Simulation summary

## amorphous SiO<sub>2</sub> with a surface OH density of 4.1 nm⁻², Hf atom (in C12H14Hf; bonded to 10 C, and to 2 O of the surface) of the adsorbed product of the step O-H* + O-Hf(MeCp)2(OMe)* → (O)2Hf(MeCp)2* + MeOH (earlier: Hf(MeCp)2Me(OMe) binds at O-H and loses Me as CH4), θ = 0.69 nm⁻²
r²SCAN ΔSCF on r²SCAN+rVV10 geometries results
remark: not checked against measurements; one small patch, and a learned potential made the glass; the surface is metastable, as it has a lower form; the product may have lower forms; less sure for a transition metal in a compound
core-level Hf 4f7/2 binding-energy shift (relative to Hf bonded to O and 11 C in gaseous Hf(MeCp)2Me(OMe)): 1.14 eV
initial-state part of the Hf 4f7/2 shift (relative to Hf bonded to O and 11 C in gaseous Hf(MeCp)2Me(OMe)): 1.69 eV
final-state (screening) part of the Hf 4f7/2 shift (relative to Hf bonded to O and 11 C in gaseous Hf(MeCp)2Me(OMe)): -0.55 eV

## bare monoclinic HfO2(001), surface Hf atom (bonded to 6 O, and to C of the adsorbate; 0.8 Å below the adsorbate-free surface's top heavy atom) beside reacted AlMe3 (split into C2H6Al (on Hf and O) and CH3 (on Hf)), coverage 0.95 per nm²
HSE06 ΔSCF on r²SCAN+rVV10 geometries results
remark: its lab check passed, but had no case like this; the surface is metastable, as it has a lower form; other products may be lower; less sure for a transition metal in a compound
Hf 4f7/2 chemical shift referenced to the substrate's own Hf 4f7/2 line: 0.07 eV